DFT results

Task: estimate the GGA-PBEsol result for a neutral Ca vacancy (6-fold site) in Ca2RhGeSn (C2/m) (30-atom cell, from the pure elements).
Answer: formation energy 2.5 eV

Q: What does HISS give for a (010)-oriented surface of monoclinic europium(II) iodide (8.1 Å slab)?
A: The largest spin moment on one atom is 6.982 μB.

Q: What does MACE-MPA-0+D3(BJ) (machine-learned potential) give for a Ge_Al center in H6AlO4I (C2/c) (on 1 of 4 sublattice sites)?
A: The substitution energy is 4.9 eV.

Q: What does PBEsol+D3 give for the (010) surface of NaGaO2 (Pna21) (7.2 Å film)?
A: The computed band gap is 2.5 eV.